Simulation summary

* a-InGaO (In:Ga = 1:2), O atom (of a hydroxyl; neighbours Ga at 1.96 Å (which has 4 O), Ga at 2.23 Å (5 O), In at 2.38 Å (6 O); H at 0.970 Å; 0.97 Å from the defect) at an O vacancy holding two H (charge +2; as one H on metal and a hydroxyl; the missing O was bonded to 3 Ga; nearest metals Ga at 1.8 Å, Ga at 2.3 Å, Ga at 2.7 Å, Ga at 3.0 Å and Ga at 3.0 Å): HSE06 ΔSCF on r2SCAN geometries (remark: a learned potential made the glass; without the cell's charged background, about 0.2 eV higher per unit of positive charge) core-level O 1s binding-energy shift (relative to its element's mean in the defect-free film) 1.41 eV